Relaxed structures from a DFT study of Zn on Hf's site near the interface of amorphous HfO2 on amorphous InGaZn4O7

They can include metastable forms and reference structures, such as a clean host or a free molecule. Learned potentials proposed many of the starting structures, and made any amorphous part.

A periodic cell (Ga11Hf39In11O157Zn45, charge -2), relaxed in r2SCAN:
263
Lattice="11 0 0 0 11 0 0 0 26.5684" pbc="T T T"
O 4.373 8.245 0.053
O 10.83 7.09 0.534
In 1.474 2.526 0.845
Zn 2.5 8.45 0.761
O 9.686 9.503 0.873
O 6.666 8.934 1.005
Zn 0.068 10.849 1.019
Zn 7.356 7.104 1.115
O 6.125 5.574 1.224
O 2.53 6.55 1.16
Zn 4.487 6.6 1.445
O 1.795 10.054 1.448
Zn 5.827 1.779 1.474
O 1.113 4.427 1.487
O 5.098 10.941 1.499
In 7.938 10.496 1.553
O 10.825 1.59 2.011
Zn 3.276 0.049 2.182
O 7.774 1.453 2.2
Zn 10.171 7.951 2.188
O 2.608 1.891 2.499
O 5.343 3.222 2.637
Ga 9.25 2.381 2.745
O 8.78 4.13 2.651
Zn 6.772 4.471 2.708
Zn 5.482 9.233 2.657
Zn 1.694 5.707 2.797
O 8.418 7.261 2.778
O 4.675 7.598 3.071
O 0.109 6.574 3.588
O 7.112 10.024 3.61
Zn 0.98 1.754 3.683
In 3.701 3.216 3.846
O 10.279 9.185 3.925
O 3.207 5.316 3.955
O 4.056 10.493 3.979
In 9.059 5.688 4.079
Zn 5.834 0.27 4.43
Zn 8.237 8.661 4.389
O 9.943 1.898 4.477
O 7.064 4.919 4.631
Ga 3.783 6.991 4.559
O 2.284 8.254 4.594
Zn 10.192 10.951 4.741
Ga 0.46 7.957 4.759
O 1.92 2.923 5.031
O 1.296 0.203 5.062
O 5.095 2.026 5.065
Ga 2.766 9.974 5.146
Zn 6.378 3.382 5.481
O 8.285 7.207 5.655
O 10.072 4.946 5.799
Zn 1.067 4.558 5.892
O 4.968 7.289 5.943
Zn 9.559 3.052 6.11
Zn 6.555 6.157 6.13
O 9.011 10.501 6.195
O 6.066 10.824 6.413
Ga 1.39 1.557 6.452
O 2.174 5.952 6.586
O 0.093 7.963 6.556
Zn 4.736 1.29 6.814
O 7.769 2.446 6.752
Zn 5.33 8.994 6.802
O 5.362 4.476 6.914
O 3.357 9.632 6.873
Ga 7.72 0.53 6.963
O 0.306 2.931 7.067
In 9.5 6.596 7.289
O 2.929 1.261 7.441
Zn 10.32 9.622 7.379
Zn 3.734 5.302 7.482
O 0.491 0.221 7.677
Zn 1.87 7.492 7.722
O 7.647 5.56 7.973
In 6.623 3.664 8.434
O 6.375 8.377 8.384
Ga 2.564 10.518 8.398
O 5.303 2.023 8.547
Zn 0.656 3.931 8.732
O 10.695 5.625 8.74
O 9.459 8.434 8.743
O 7.739 0.3 8.773
O 3.571 6.887 8.918
O 1.548 9.003 8.903
O 2.608 4.134 8.978
Zn 3.352 2.356 9.209
Ga 0.268 0.983 9.355
Zn 4.621 8.414 9.477
In 6.721 6.493 9.601
O 4.173 10.292 9.569
Zn 5.754 0.528 9.65
O 10.648 2.613 9.813
In 7.759 9.367 9.781
O 2.045 0.795 9.87
O 5.393 4.893 10.066
In 10.988 8.976 10.322
O 10.147 10.916 10.339
Zn 8.31 1.376 10.418
O 7.407 3.134 10.427
In 3.335 5.492 10.48
Ga 10.271 5.952 10.47
O 8.423 6.152 10.886
O 6.051 8.014 10.881
O 4.1 2.11 11.057
O 0.526 7.128 11.111
O 6.937 10.993 11.108
Zn 5.607 3.345 11.374
O 8.966 8.892 11.497
In 3.32 10.991 11.502
Zn 8.426 4.295 11.645
O 10.419 4.568 11.714
Zn 10.78 2.633 11.755
O 1.585 9.789 11.938
O 2.286 4.601 12.103
O 3.719 6.878 12.145
Zn 2.075 7.948 12.181
Zn 9.436 10.653 12.222
O 9.097 1.608 12.307
Zn 2.75 2.672 12.39
Zn 8.299 7.417 12.546
Ga 5.17 7.958 12.584
O 4.703 9.749 12.582
Zn 6.376 10.79 12.94
O 1.019 1.833 12.967
Zn 0.574 5.455 13.058
O 5.148 4.019 13.176
O 6.553 7.038 13.431
O 3.71 0.946 13.457
O 8.181 4.113 13.568
Zn 3.488 5.134 13.625
Zn 1.051 10.87 13.685
O 6.542 1.628 13.782
O 1.385 7.124 13.789
Ga 8.277 2.28 13.875
O 9.538 6.674 13.883
O 10.206 9.985 13.872
Zn 6.482 5.098 13.983
Zn 10.739 8.131 14.328
O 7.162 9.598 14.278
O 2.949 3.211 14.397
O 10.931 4.279 14.626
Zn 4.069 10.272 14.591
Hf 4.801 2.249 14.677
O 4.514 8.22 14.728
O 2.179 9.727 14.88
Hf 1.129 2.696 14.977
O 9.327 1.54 15.194
Hf 9.275 5.257 15.338
O 3.106 5.76 15.446
Hf 2.575 7.717 15.427
Hf 8.742 10.337 15.367
Hf 6.508 7.854 15.536
O 0.985 0.859 15.593
O 7.262 5.897 15.618
O 4.754 0.7 16.016
O 5.1 3.767 16.052
O 8.467 8.354 16.105
O 8.193 3.756 16.235
O 0.639 7.954 16.156
O 7.516 0.484 16.513
O 10.24 10.005 16.625
O 1.823 3.314 16.801
Hf 1.302 10.28 16.866
O 5.38 6.586 17.01
O 5.873 9.121 17.005
Hf 3.38 4.634 17.138
O 9.813 6.028 17.11
O 2.888 8.788 17.188
Hf 8.712 2.065 17.252
Hf 6.602 4.726 17.389
Hf 10.095 8.03 17.472
Hf 5.836 0.094 17.661
O 1.943 0.697 18.08
O 10.244 3.521 18.071
Hf 4.458 7.933 18.184
O 10.166 1.035 18.286
O 2.963 6.234 18.301
O 7.24 2.899 18.352
Hf 0.905 2.31 18.507
O 4.887 4.293 18.517
O 7.692 5.831 18.746
O 0.322 9.384 18.652
O 8.729 8.67 18.895
O 4.709 9.898 18.946
O 7.517 0.343 18.971
O 5.069 1.505 19.185
O 2.317 3.81 19.197
Hf 9.579 5.124 19.197
O 0.257 6.825 19.296
Hf 9.356 10.606 19.567
O 5.636 7.45 19.797
Hf 4.185 3.241 20.109
Hf 1.826 5.652 20.112
Hf 7.656 7.683 20.293
Hf 7.21 2.016 20.351
O 8.655 3.658 20.387
Hf 1.074 8.757 20.382
O 0.643 2.004 20.507
Hf 4.338 10.98 20.539
O 2.754 7.554 20.569
O 2.383 10.301 20.574
O 10.966 4.669 20.728
O 8.994 1.133 20.841
O 8.987 6.415 20.958
O 5.874 3.406 21.136
O 10.881 10.341 21.054
O 3.317 1.67 21.177
O 3.533 4.979 21.214
O 8.354 9.508 21.241
O 6.154 0.513 21.38
Hf 10.029 2.76 21.564
Hf 4.681 7.365 21.633
Hf 1.572 0.715 21.841
O 4.679 9.449 21.869
O 0.023 7.972 22.063
O 6.69 8.014 22.148
O 1.389 5.924 22.36
O 5.789 5.86 22.449
Hf 10.199 5.937 22.532
O 7.803 2.532 22.653
Hf 6.536 10.058 22.714
Hf 9.858 9.826 22.816
O 10.847 1.186 22.924
O 1.731 3.283 22.979
Hf 6.511 4.08 23.04
O 1.637 9.699 23.048
O 10.287 3.951 23.191
Hf 2.949 4.704 23.211
O 3.556 7.251 23.298
O 8.27 5.448 23.487
Hf 1.59 7.686 23.537
O 8.26 10.854 23.51
O 4.596 3.457 23.651
O 8.929 8.145 23.669
O 2.359 0.999 23.772
O 5.687 0.593 24.147
Hf 7.102 7.066 24.056
Hf 0.534 2.484 24.484
O 10.957 6.687 24.496
O 6.141 8.908 24.49
Hf 7.729 1.442 24.657
O 10.653 9.776 24.728
Hf 4.076 1.821 24.842
Zn 9.113 4.077 24.893
O 7.183 3.479 25.001
O 2.504 5.717 24.961
O 5.735 5.882 25.028
Hf 1.76 10.454 24.993
O 9.524 2.047 25.081
Zn 4.133 6.967 25.197
O 1.885 8.451 25.403
O 2.407 2.89 25.582
Hf 9.851 8.122 25.611
O 10.962 4.096 25.715
O 3.641 10.891 25.724
O 8.135 7.152 25.893
O 0.784 0.925 26.037
Hf 5.487 9.983 26.106
O 7.22 0.233 26.241
Zn 5.883 4.343 26.256
O 5.093 2.534 26.387
Hf 1.044 5.656 26.401

A periodic cell (Ga11Hf39In11O157Zn45, charge -1, net moment 1 μB), relaxed in r2SCAN:
263
Lattice="11 0 0 0 11 0 0 0 26.5684" pbc="T T T"
O 10.953 7.169 0.585
O 2.886 6.444 0.694
In 1.399 2.582 0.854
O 6.597 8.926 0.851
O 9.638 9.515 0.928
Zn 0.06 10.837 0.993
Zn 7.282 7.101 1.096
Zn 2.724 8.347 1.064
O 1.857 10.032 1.228
O 6.135 5.547 1.328
Zn 5.851 1.839 1.443
O 5.161 0.009 1.458
O 1.207 4.516 1.506
In 7.881 10.499 1.569
Zn 4.353 6.023 1.879
Zn 3.287 0.087 2.045
O 10.793 1.582 2.031
Zn 10.133 7.937 2.198
O 7.729 1.444 2.308
O 2.572 1.867 2.473
Zn 5.423 9.239 2.486
O 5.351 3.242 2.647
O 8.836 4.125 2.695
Zn 6.862 4.387 2.712
O 4.191 7.849 2.731
Ga 9.232 2.358 2.775
O 8.374 7.273 2.779
Zn 1.456 5.231 3.227
O 7 9.958 3.546
O 3.421 5.476 3.641
Zn 0.933 1.857 3.707
O 0.063 6.515 3.691
In 3.663 3.236 3.752
O 10.248 9.173 3.929
O 3.962 10.559 3.92
In 8.989 5.716 4.124
Zn 5.743 0.268 4.364
O 1.661 3.54 4.448
Ga 3.698 7.184 4.417
Zn 8.158 8.677 4.42
O 9.901 1.872 4.515
O 7.032 4.884 4.643
O 2.185 8.352 4.633
Zn 10.103 10.94 4.707
Ga 0.39 7.953 4.801
O 1.258 0.318 5.087
O 4.942 2.055 5.059
Ga 2.734 10.063 5.145
Zn 6.277 3.368 5.474
O 8.21 7.209 5.673
O 5.021 7.431 5.657
Zn 0.938 4.65 5.935
O 9.951 4.946 5.872
Zn 9.485 3.052 6.101
Zn 6.462 6.156 6.09
O 8.869 10.42 6.111
O 5.998 10.854 6.347
O 2.171 5.996 6.49
O 0.006 7.937 6.59
Ga 1.144 1.346 6.651
O 7.703 2.428 6.739
Zn 4.619 1.252 6.785
Zn 5.336 9.001 6.756
Ga 7.651 0.513 6.943
O 0.363 2.962 6.944
O 5.307 4.53 6.895
O 3.368 9.661 6.853
In 9.407 6.566 7.328
O 2.799 1.203 7.448
Zn 10.131 9.566 7.373
Zn 3.64 5.257 7.488
O 0.117 0.25 7.729
Zn 1.806 7.49 7.699
O 7.597 5.52 7.99
O 6.317 8.338 8.349
In 6.552 3.645 8.419
O 5.219 2 8.501
Ga 2.647 10.447 8.459
Zn 0.622 3.887 8.719
O 10.677 5.589 8.732
O 7.683 0.259 8.754
O 9.374 8.386 8.771
O 1.473 9.039 8.84
O 2.576 4.116 8.94
O 3.486 6.873 8.894
Zn 3.295 2.333 9.22
Ga 0.229 0.915 9.455
Zn 4.61 8.346 9.465
Zn 5.729 0.544 9.645
In 6.714 6.448 9.628
O 4.185 10.242 9.597
O 10.668 2.587 9.822
In 7.684 9.334 9.818
O 2.024 0.728 9.857
O 5.347 4.863 10.046
In 10.943 8.939 10.326
Zn 8.268 1.337 10.442
O 7.37 3.1 10.406
O 10.089 10.871 10.399
In 3.295 5.479 10.474
Ga 10.268 5.91 10.474
O 8.419 6.107 10.891
O 6.043 7.988 10.871
O 4.079 2.068 11.04
O 0.534 7.099 11.076
O 6.896 10.979 11.109
Zn 5.583 3.323 11.374
O 8.931 8.856 11.514
In 3.322 10.956 11.539
Zn 8.408 4.249 11.645
O 10.412 4.538 11.722
Zn 10.767 2.614 11.785
O 1.576 9.761 11.924
O 2.281 4.568 12.091
O 3.717 6.864 12.12
Zn 2.066 7.926 12.19
O 9.082 1.583 12.315
Zn 9.406 10.611 12.272
Zn 2.752 2.641 12.405
Zn 8.305 7.374 12.569
Ga 5.167 7.929 12.609
O 4.715 9.72 12.589
O 1.023 1.793 12.965
Zn 6.38 10.766 12.965
Zn 0.561 5.43 13.078
O 5.146 3.992 13.166
O 6.556 7.003 13.433
O 3.727 0.917 13.461
O 8.177 4.083 13.566
Zn 3.487 5.104 13.611
Zn 1.05 10.833 13.701
O 6.551 1.603 13.796
O 1.399 7.09 13.794
Ga 8.286 2.254 13.903
O 9.567 6.639 13.879
O 10.216 9.944 13.891
Zn 6.478 5.062 14
O 7.187 9.573 14.286
O 2.955 3.179 14.396
Zn 10.758 8.095 14.361
O 10.936 4.239 14.624
Zn 4.081 10.245 14.616
Hf 4.814 2.222 14.689
O 4.536 8.194 14.723
O 2.193 9.684 14.872
Hf 1.137 2.661 14.986
O 9.359 1.513 15.204
Hf 9.286 5.227 15.341
O 3.136 5.729 15.425
Hf 2.598 7.684 15.444
Hf 8.765 10.293 15.399
O 1.016 0.82 15.594
O 7.277 5.874 15.621
Hf 6.523 7.831 15.556
O 4.768 0.677 16.029
O 5.131 3.752 16.037
O 8.487 8.322 16.125
O 8.209 3.723 16.23
O 0.671 7.909 16.175
O 7.537 0.462 16.518
O 10.279 9.961 16.644
O 1.843 3.285 16.798
Hf 1.338 10.258 16.883
O 5.402 6.581 17.022
O 5.887 9.106 17.021
Hf 3.403 4.604 17.118
O 9.83 5.997 17.103
O 2.925 8.788 17.183
Hf 8.742 2.038 17.262
Hf 6.631 4.719 17.395
Hf 10.143 7.993 17.505
Hf 5.862 0.074 17.676
O 1.98 0.677 18.093
O 10.271 3.491 18.07
O 2.968 6.218 18.247
Hf 4.47 7.92 18.215
O 10.209 1.007 18.283
O 7.279 2.904 18.359
Hf 0.938 2.289 18.52
O 4.914 4.279 18.498
O 0.381 9.366 18.681
O 7.726 5.837 18.752
O 8.776 8.676 18.909
O 7.562 0.346 18.972
O 4.741 9.891 18.98
O 5.114 1.498 19.202
O 2.355 3.798 19.188
Hf 9.621 5.104 19.187
O 0.259 6.794 19.253
Hf 9.405 10.605 19.593
O 5.682 7.42 19.796
Hf 4.221 3.24 20.101
Hf 1.861 5.666 20.061
Hf 7.257 2.021 20.341
Hf 7.701 7.648 20.266
O 8.686 3.669 20.398
Hf 1.136 8.79 20.417
O 0.691 2 20.522
O 2.825 7.585 20.476
Hf 4.405 10.986 20.581
O 0.009 4.652 20.711
O 2.446 10.31 20.655
O 9.043 1.156 20.829
O 9.046 6.406 20.947
O 5.921 3.422 21.125
O 3.594 5.022 21.144
O 10.927 10.363 21.08
O 3.381 1.681 21.213
O 8.401 9.516 21.268
O 6.225 0.53 21.41
Hf 10.075 2.776 21.569
Hf 4.728 7.382 21.644
Hf 1.624 0.747 21.891
O 4.793 9.448 21.881
O 0.051 8 22.092
O 6.769 7.954 22.127
O 1.426 5.974 22.276
Hf 10.256 5.955 22.509
O 5.772 5.871 22.564
Hf 6.732 10.002 22.627
O 7.885 2.552 22.653
O 10.882 1.217 22.945
Hf 9.997 9.847 22.903
O 1.808 3.304 22.969
Hf 6.575 4.095 23.003
Hf 3.013 4.764 23.131
O 1.592 9.745 23.121
O 10.351 3.99 23.199
O 3.584 7.26 23.268
O 8.3 5.505 23.481
O 8.365 10.9 23.516
O 4.652 3.529 23.648
Hf 1.646 7.688 23.576
O 8.943 8.235 23.75
O 2.363 1.03 23.839
Hf 7.095 7.09 24.117
O 5.752 0.691 24.244
O 6.267 9.008 24.439
Hf 0.591 2.53 24.484
O 10.987 6.734 24.53
Hf 7.81 1.514 24.611
O 2.404 5.734 24.794
Hf 4.063 1.955 24.861
Zn 9.167 4.155 24.905
O 10.748 9.76 24.856
O 7.213 3.553 24.978
O 9.581 2.128 25.087
Hf 1.842 10.46 25.109
O 5.694 6.07 25.19
Zn 3.983 6.93 25.434
O 2.163 8.452 25.403
O 2.42 2.967 25.628
Hf 9.858 8.118 25.659
O 3.703 0.063 25.755
O 0.007 4.126 25.762
O 8.184 7.072 25.935
Hf 5.595 10.256 25.921
O 0.804 0.967 26.072
Zn 5.906 4.43 26.23
O 7.339 0.357 26.274
O 5.103 2.65 26.409
Hf 1.114 5.704 26.399
O 4.43 8.583 26.498

A periodic cell (Ga11Hf39In11O157Zn45, charge +2), relaxed in r2SCAN:
263
Lattice="11 0 0 0 11 0 0 0 26.5684" pbc="T T T"
O 4.74 8.579 0.197
O 10.951 7.207 0.601
O 2.885 6.514 0.723
O 6.111 8.623 0.808
In 1.347 2.581 0.872
O 9.521 9.531 0.959
Zn 0.001 10.826 0.965
Zn 7.276 6.953 1.126
O 1.866 10.027 1.127
O 6.052 5.474 1.314
Zn 2.729 8.342 1.326
O 5.279 10.988 1.449
Zn 5.811 1.868 1.468
O 1.215 4.529 1.494
In 7.8 10.555 1.639
Zn 3.329 0.113 1.936
O 10.748 1.572 2.025
Zn 4.311 6.003 1.972
Zn 10.073 7.947 2.211
O 7.679 1.5 2.337
O 2.561 1.837 2.449
O 5.283 3.263 2.629
O 8.805 4.151 2.682
Zn 6.829 4.352 2.736
O 8.309 7.277 2.743
Zn 5.297 9.201 2.747
Ga 9.213 2.387 2.797
O 4.069 7.792 2.86
Zn 1.385 5.216 3.232
O 6.968 9.933 3.522
O 3.368 5.413 3.65
Zn 0.911 1.832 3.69
O 0.02 6.543 3.662
In 3.613 3.217 3.77
O 10.2 9.195 3.921
O 3.98 10.549 3.857
In 8.953 5.745 4.127
Zn 5.739 0.335 4.361
O 1.606 3.525 4.424
O 9.882 1.885 4.522
O 7.009 4.889 4.634
Ga 3.528 7.045 4.622
O 2.124 8.389 4.605
Zn 8.178 8.783 4.558
Zn 10.122 10.963 4.73
Ga 0.342 7.976 4.786
O 1.265 0.333 5.067
O 4.93 2.07 5.05
Ga 2.737 10.071 5.105
Zn 6.28 3.373 5.501
O 8.201 7.215 5.666
O 4.998 7.417 5.671
Zn 0.968 4.7 5.915
O 9.973 4.98 5.856
Zn 9.502 3.088 6.112
Zn 6.45 6.161 6.106
O 8.834 10.365 6.069
O 2.313 6.097 6.278
O 5.999 10.863 6.314
Ga 1.145 1.383 6.629
O 0.016 7.928 6.583
O 7.713 2.429 6.72
Zn 5.332 9 6.744
Zn 4.632 1.268 6.79
O 3.357 9.647 6.817
Ga 7.659 0.514 6.924
O 0.4 3.018 6.923
O 5.301 4.524 6.889
In 9.404 6.576 7.334
O 2.8 1.203 7.416
Zn 10.164 9.577 7.377
Zn 3.65 5.29 7.491
Zn 1.866 7.583 7.605
O 0.037 0.328 7.669
O 7.585 5.533 7.972
O 6.319 8.348 8.336
In 6.546 3.658 8.425
Ga 2.657 10.477 8.431
O 5.207 2.013 8.503
O 7.682 0.269 8.732
Zn 0.609 3.892 8.722
O 10.68 5.596 8.72
O 3.443 6.903 8.847
O 9.375 8.395 8.752
O 1.434 9.109 8.77
O 2.574 4.153 8.893
Zn 3.284 2.362 9.209
Ga 0.215 0.927 9.42
Zn 4.611 8.352 9.436
Zn 5.737 0.545 9.624
In 6.722 6.459 9.626
O 4.18 10.252 9.575
O 2.015 0.76 9.821
O 10.656 2.596 9.814
In 7.696 9.346 9.801
O 5.328 4.891 10.029
In 10.951 8.944 10.302
Zn 8.271 1.356 10.422
O 7.361 3.119 10.404
O 10.091 10.871 10.367
In 3.274 5.508 10.452
Ga 10.282 5.92 10.466
O 8.428 6.117 10.881
O 6.031 8.005 10.855
O 4.06 2.088 11.037
O 0.559 7.112 11.047
O 6.901 10.986 11.086
Zn 5.573 3.347 11.361
O 8.937 8.864 11.504
In 3.316 10.972 11.505
Zn 8.421 4.26 11.637
O 10.426 4.551 11.717
Zn 10.781 2.622 11.773
O 1.582 9.781 11.912
O 2.295 4.573 12.084
O 3.713 6.878 12.106
Zn 2.062 7.943 12.179
Zn 9.431 10.619 12.246
O 9.095 1.589 12.289
Zn 2.76 2.654 12.414
Zn 8.307 7.381 12.554
Ga 5.169 7.939 12.584
O 4.717 9.743 12.589
Zn 6.409 10.764 12.939
O 1.028 1.815 12.979
Zn 0.577 5.427 13.071
O 5.159 3.995 13.163
O 6.551 7.014 13.424
O 3.707 0.924 13.455
O 8.198 4.092 13.567
Zn 3.513 5.123 13.589
Zn 1.059 10.855 13.692
O 6.561 1.598 13.78
O 1.395 7.1 13.783
Ga 8.293 2.26 13.865
O 9.563 6.652 13.873
O 10.223 9.966 13.886
Zn 6.498 5.071 13.982
Zn 10.754 8.112 14.319
O 7.176 9.575 14.289
O 2.98 3.184 14.403
O 10.958 4.255 14.639
Zn 4.094 10.248 14.581
Hf 4.84 2.225 14.683
O 4.531 8.212 14.72
O 2.204 9.71 14.869
Hf 1.153 2.674 14.992
O 9.347 1.519 15.184
Hf 9.305 5.246 15.334
O 3.151 5.742 15.409
Hf 2.595 7.695 15.419
Hf 8.758 10.309 15.376
Hf 6.525 7.83 15.54
O 1.006 0.84 15.618
O 7.287 5.881 15.618
O 4.782 0.661 16.005
O 5.167 3.748 16.03
O 8.496 8.329 16.113
O 8.239 3.748 16.244
O 0.659 7.964 16.152
O 7.545 0.464 16.527
O 10.256 10.002 16.659
O 1.874 3.284 16.816
Hf 1.333 10.256 16.871
O 5.395 6.552 17.021
O 5.888 9.084 17.022
Hf 3.435 4.603 17.086
O 9.856 6 17.123
Hf 8.766 2.042 17.217
O 2.914 8.761 17.182
Hf 6.638 4.713 17.379
Hf 10.124 8.007 17.471
Hf 5.866 0.043 17.662
O 1.988 0.652 18.111
O 10.295 3.478 18.087
Hf 4.458 7.9 18.209
O 10.206 1.012 18.306
O 7.288 2.862 18.331
O 2.972 6.18 18.253
Hf 0.968 2.273 18.529
O 4.925 4.247 18.496
O 0.355 9.368 18.679
O 7.743 5.826 18.77
O 8.778 8.644 18.908
O 7.55 0.27 18.986
O 4.736 9.869 18.982
O 5.136 1.478 19.221
O 2.361 3.759 19.238
Hf 9.638 5.083 19.193
O 0.307 6.805 19.325
Hf 9.413 10.568 19.585
O 5.691 7.379 19.785
Hf 4.224 3.22 20.098
Hf 1.906 5.65 20.055
Hf 7.711 7.583 20.226
Hf 7.25 1.979 20.271
O 8.677 3.635 20.398
O 2.859 7.576 20.447
Hf 1.126 8.735 20.388
O 0.692 1.971 20.544
Hf 4.411 10.961 20.583
O 0.007 4.631 20.736
O 2.458 10.255 20.686
O 9.027 1.13 20.826
O 9.051 6.36 20.97
O 5.948 3.382 21.133
O 3.648 5.026 21.145
O 10.938 10.334 21.086
O 3.379 1.65 21.22
O 8.441 9.485 21.281
O 6.243 0.505 21.421
Hf 10.069 2.738 21.566
Hf 4.743 7.389 21.618
Hf 1.625 0.695 21.884
O 4.822 9.421 21.889
O 6.798 7.909 22.103
O 0.054 7.975 22.113
O 1.445 5.962 22.286
Hf 10.316 5.917 22.475
Hf 6.798 9.959 22.573
O 7.953 2.529 22.727
O 5.805 5.875 22.654
Hf 10.055 9.809 22.921
O 10.899 1.213 22.976
Hf 6.598 4.061 22.962
O 1.901 3.355 23.08
O 10.391 3.951 23.206
Hf 3.11 4.859 23.152
O 3.566 7.158 23.199
O 1.515 9.749 23.161
O 8.327 5.463 23.54
O 8.395 10.873 23.533
Hf 1.661 7.68 23.598
O 4.701 3.552 23.669
O 2.392 1 23.847
O 8.926 8.228 23.779
Hf 7.09 7.091 24.108
O 5.763 0.749 24.281
O 6.241 9.008 24.416
Hf 0.629 2.541 24.485
Hf 7.815 1.463 24.603
O 0.012 6.75 24.566
Hf 4.024 1.978 24.822
O 2.422 5.748 24.842
Zn 9.166 4.125 24.874
O 10.78 9.716 24.93
O 7.198 3.541 24.996
O 9.56 2.181 25.143
O 5.637 6.113 25.235
Hf 1.862 10.439 25.154
O 2.421 8.477 25.332
Zn 3.942 7.005 25.559
O 2.446 2.942 25.685
Hf 9.825 8.11 25.688
O 3.719 0.117 25.814
O 0.023 4.13 25.756
Hf 5.593 10.31 25.867
O 8.116 7.103 25.969
O 0.781 0.972 26.068
Zn 5.874 4.449 26.186
O 7.383 0.228 26.266
O 5.161 2.667 26.395
Hf 1.105 5.726 26.412
